Simulation summary

compound; space group; system; functional; remark; result
an isolated pair of neutral Mo atoms; -; lowest electronic state found, classical scattering by the repulsive part of the potential, by centre-of-mass energy; scalar-relativistic LDA; not checked against measurements; "momentum-transfer cross section (at 100 eV) 4.28 Å²; momentum-transfer cross section (at 300 eV) 2.94 Å²; momentum-transfer cross section (at 1000 eV) 1.73 Å²; momentum-transfer cross section (at 3000 eV) 0.914 Å²"
hafnon (hafnium silicate); -; (V_O + V_Si) complex, charge -2, atom: O with 2 Hf at 1.96 Å, 1.8 Å from the defect; PBEsol ΔSCF on r2SCAN geometries; such values missed their lab check; core-level O 1s binding-energy shift (relative to the perfect crystal) -2.52 eV
diamond cubic Si; Fd-3m; Al on Si's site next to S on Si's site, charge +1, atom: Si with 3 Si at 2.35 to 2.37 Å and 1 S at 2.39 Å, 2.4 Å from the defect; r2SCAN ΔSCF; "such values missed their lab check; one k-point can split like atoms by about 0.3 eV; the frozen core may make Si's shifts 10 to 20% too large; less sure, as charge may have moved towards the hole"; "core-level Si 2p binding-energy shift (relative to the perfect crystal) 1.29 eV; final-state (screening) part of the Si 2p shift (relative to the perfect crystal) -0.06 eV"
a 5-atom Sn cluster on α-cristobalite SiO2(101) with 4.9 F per nm²; -; lowest flat-lying form; r2SCAN+rVV10; the flat form isn't level; "shortest Sn-Sn distance within the cluster 2.78 Å; shortest distance to a surface F atom 3.52 Å; net Bader charge on the cluster 0.12 e; net Hirshfeld spin moment on the cluster 0.0 μB; adhesion energy against the free cluster frozen in this shape (positive if bound) 0.46 eV"
atomic Cl adlayer on the Ni/Si-terminated NiSi(010) surface (b < a < c); -; surface cell area 1.16 nm²; optB88-vdW//rev-vdW-DF2; "not checked against measurements; the surface itself rearranges; at best metastable in rev-vdW-DF2"; mean formation energy per adsorbate (12.1 per nm², against Cl2(g)) -1.39 eV
bare Ru(0001); -; "NH3 adsorbed on a full inhibitor layer of bis(dimethylamino)dimethylsilane (bound by SiMe2(NMe2)2 → SiC6H17N2* + ½ H2; 1.9 per nm²), 1.57 nm² cell"; r2SCAN+rVV10; "this method missed its lab check on layers' densities and losses; the reference surface relaxed to a lower form"; molecular adsorption energy (negative if bound) -0.56 eV
the transition state of the gas-phase protolysis Ir(EtCp)(chd) + CH3OH → Ir(CH3O)(chd) + EtCpH; -; "singlet path; EtCpH: 1-ethylcyclopentadiene, chd: 1,3-cyclohexadiene"; ωB97X-D3(BJ); -; "H-C distance (forming bond) 1.40 Å; H-C Mayer bond order (forming bond) 0.49"
rupture of the Si–N linkage upon HF2⁻ attack on Si(NH2)2F–NH2 (a molecular model of silicon nitride) in aqueous media; -; explicit solvation by 3 further H2O, 1 mol dm⁻³ etchant, associative mechanism as an alternative to the lowest route found; DLPNO-CCSD(T)/CBS//B3LYP-D4 plus ωB97M-V/SMD solvation; "this method missed its lab check; ωB97M-V's Si-N barriers are far below those from measured etch rates"; Gibbs energy barrier at 25 °C (largest rise from the reactants or any minimum reached first) 47.8 kJ/mol
gaseous ZnEt2(OH2); -; -; PBE0-D3(BJ); -; "Zn-C distance (centre to ligand) 1.957 Å; Zn-O distance (centre to ligand) 2.428 Å; intrinsic atomic orbital charge on the central Zn 1.19 e; Bader charge on the central Zn 0.85 e"
cleavage of the Si–Si bond in the Si cluster model Si(SiH3)(OH)2-SiH3 by aqueous NH2O⁻; -; 3 extra explicit H2O, [etchant] = 1 M, associative pathway; ωB97M-V/SMD//B3LYP-D4; this method missed its lab check; "Gibbs energy barrier at 25 °C (largest rise from the reactants or any minimum reached first) 32.2 kJ/mol; log10 of the Eyring rate per bond in s⁻¹ (25 °C, 1 mol/L of etchant) 7.2"
Σ41 (540)[001] symmetric tilt grain boundary in CsCl-type RhAl; -; -; r2SCAN meta-GGA; "not checked against measurements; a lower structure may exist"; "grain boundary energy 1.34 J/m²; excess volume per area 0.32 Å"
ZrVP; Pnma; r2SCAN-optimized geometry with lattice parameters b < a < c; HSE06 + Boltzmann transport with a constant relaxation time; "the same calculation in r2SCAN missed its lab check on Hall coefficients for a constant mean free path; the mean Hall coefficient's sign depends on the scattering that is assumed"; "ordinary weak-field Hall coefficient at 295 K (negative if electron-like) (field along a) 3.96 ×10⁻¹⁰ m³/C; ordinary weak-field Hall coefficient at 295 K (negative if electron-like) (field along b) -5.76 ×10⁻¹⁰ m³/C; ordinary weak-field Hall coefficient at 295 K (negative if electron-like) (field along c) -5.30 ×10⁻¹⁰ m³/C; ordinary weak-field Hall coefficient at 295 K (negative if electron-like) (averaged over directions) -2.37 ×10⁻¹⁰ m³/C"